DFT results

CdSrPI (Pmm2, no. 25), mercury replacing cadmium (HgCd), site fraction 1/8 by PBEsol → a-axis lattice constant 4.497 Å, b-axis length 4.989 Å, c-axis lattice parameter 6.885 Å, mean dopant–neighbour distance over the 2 closest atoms 2.417 Å, relative variation of the volume per atom 0.434 %